Simulation summary

the aqueous conversion of [Cd(C2H7NO)(OH)(H2O)4]⁺ (octahedral, singlet, ligand bound by 1 amine N, protonated at alcohol O) to [Cd(C2H7NO)(OH)(H2O)]⁺ (tetrahedral, singlet, ligand bound by 1 alcohol OH and 1 amine N, protonated at coordinated alcohol O), balanced by liquid water; ligand, in any protonation state: ethanolamine
functional: LC-ωPBE-D3(BJ)/SMD//B3LYP-D4 with no outer waters
remark: not checked against measurements
change in standard Gibbs free energy at 25 °C: -19.6 kJ mol⁻¹